Simulation summary

| crystal | space group | theory | density of states within about 0.2 eV of the Fermi level [states/eV per atom] |
|---|---|---|---|
| Al<sub>2</sub>PtCu | Cmmm | HSEsol | 0.191 |